When an isolated 0.74 nm thick (10-11) slab of VSi2 [P6222, No. 180] (16-atomic-layer slab with two Si-terminated surfaces, each cleaved 0.60 Å above the underlying Si layer) is calculated with DFT-r2SCAN (remark: not checked against measurements; magnetic here, unlike the bulk, perhaps spuriously), the excess energy over the bulk crystal (0 K, surplus atoms referred to diamond Si) is 0.465 eV/atom and the excess energy per nominal surface area (0 K, surplus atoms referred to diamond Si) is 2.21 J/m².